{"formula": "InGaZnO4 (amorphous, low density, 4.75 g/cm³)", "case": "O atom (bonded to 1 In, 1 Ga and 1 Zn; 3.09 Å from the defect) at interstitial H (charge -1; as a hydroxyl; nearest metals Zn at 2.4 Å, In at 2.7 Å, Ga at 3.0 Å, Zn at 3.4 Å and Zn at 4.0 Å)", "xc": "DFT-r2SCAN", "remark": "such values missed their lab check; a learned potential made the glass; metals trap two of the electrons, and in HSE06 such forms are almost never as stable as charge +1; includes a lasting rearrangement of the glass; the sign means little, as η is near 1", "quadrupole coupling C_Q of ¹⁷O [MHz]": 5.53, "field-gradient asymmetry η": 0.90}